Simulation summary

* CH2NCH adsorbed on the Al-terminated θ-CuAl2(001) surface: rev-vdW-DF2 shortest bond from adsorbate C to surface Al 2.04 Å, shortest bond from adsorbate N to surface Al 2.00 Å, longest C-H bond length within the adsorbate 1.10 Å, longest C-N bond length within the adsorbate 1.43 Å
* CH3CCHCCH2 adspecies on the Al termination of RuAl(100): rev-vdW-DF2 shortest bond from adsorbate C to surface Al 2.00 Å, longest C-C bond length within the adsorbate 1.51 Å